DFT results

| Compound | System | Theory | Remark | Rh 3d5/2 BE (vs. EF, one-point calibration to experiment) [eV] | ΔEB(Rh 3d5/2) relative to the substrate line [eV] |
|---|---|---|---|---|---|
| bare Rh(111) slab | surface Rh atom (bonded to 9 Rh, and to Cl of the adsorbate; 0.1 Å above the adsorbate-free surface's top heavy atom; one of 2 alike) beside intact adsorbed SiMe2Cl2, coverage 1.01 per nm² | PBEsol ΔSCF on r2SCAN+rVV10 geometries | its lab check passed, but had no case like this; at best metastable, as a reacted form is lower | 306.84 | -0.38 |